DFT results

r²SCAN+D3(BJ) predicts that a sheet of SbSeCl (C2/m) (2 layers) has a VBM depth below vacuum of 6.14 eV.